formula, space group, functional, calculated band gap with spin-orbit coupling [eV]
rocksalt BiSc, -, HSE06, 0.00
CaSb, P63/mmc, r2SCAN+rVV10, 0.00
Ni2CoTe4, Imma, r²SCAN, 0.00
PtY4S3, Cmmm, HSE06, 0.00